DFT results

## AlLiSe₂ in Pna2₁
strained cells' stresses (r2SCAN) results
longitudinal modulus CL as entered in AMSET: 66 GPa

## ordered MgTe₀.₈S₀.₂ in I4̄m2
strained cells' stresses (r2SCAN+rVV10) results
longitudinal modulus CL as entered in AMSET: 60 GPa

## HfPbS₃ in Pnma, temperature: 300, carriers: electrons, doping: 19
strained cells' stresses (r2SCAN+rVV10) results
longitudinal modulus CL as entered in AMSET: 72 GPa

## HgSiN₂ in Pna2₁
strained cells' stresses (r2SCAN) results
longitudinal modulus CL as entered in AMSET: 306 GPa

## GaZn₂O₂N in Cmc2₁
strained cells' stresses (r2SCAN) results
longitudinal modulus CL as entered in AMSET: 240 GPa

## trirutile ZnSb₂O₆
strained cells' stresses (r2SCAN) results
longitudinal modulus CL as entered in AMSET: 325 GPa

## rock-salt CaTe in Fm-3m
strained cells' stresses (r2SCAN+rVV10) results
longitudinal modulus CL as entered in AMSET: 78 GPa

## LaWN3 in R3c
strained cells' stresses (r2SCAN) results
longitudinal modulus CL as entered in AMSET: 258 GPa

## InCdAsS in R3m
strained cells' stresses (r2SCAN+rVV10) results
longitudinal modulus CL as entered in AMSET: 91 GPa

## ZnHgSeS in R3m
strained cells' stresses (r2SCAN+rVV10) results
longitudinal modulus CL as entered in AMSET: 91 GPa

## CoSbS in P2₁3, temperature: 600, carriers: electrons, doping: 19
strained cells' stresses (r2SCAN+rVV10) results
longitudinal modulus CL as entered in AMSET: 252 GPa

## stannite Cu2HgGeS4 in I-42m
strained cells' stresses (r2SCAN) results
longitudinal modulus CL as entered in AMSET: 115 GPa